Calculated properties

PBEsol (partly with r²SCAN force constants) + T-matrix and Boltzmann transport gives a Co<sub>Zn</sub> center in zinc indium gallium oxide ZnInGaO<sub>4</sub> in R3m (ordered model, q = 0, 3 unpaired e⁻, defect density 1e20 cm⁻³, orientational average) (remark: the same calculation in r2SCAN missed its lab check; leaves out scattering by the defect's spin or reorientation; the real, disordered material conducts heat much less well; sensitive to a small gap between the defect's levels) a κ<sub>L</sub> at 200 K of 39.1 W m-1 K-1, a κ<sub>L</sub> at 400 K of 15.7 W m-1 K-1 and a κ<sub>L</sub> at 600 K of 9.88 W m-1 K-1.

rev-vdW-DF2 gives the decomposition of adsorbed Al(CH<sub>3</sub>CH(CH<sub>2</sub>)CH<sub>3</sub>)(CH<sub>2</sub>CHCH<sub>2</sub>) to adsorbed Al(CH<sub>2</sub>CHCH<sub>2</sub>) and CH<sub>3</sub>CH(CH<sub>2</sub>)CH<sub>3</sub> on aluminum-terminated Ni<sub>2</sub>Al<sub>3</sub>(10-11) an Al-C bond length in the transition state (breaking bond) of 2.80 angstrom, a modulus of the imaginary harmonic frequency of the transition structure on a rigid slab of 49 cm^-1 and a ZPE(TS) − ZPE(reactant state) of -0.02 eV.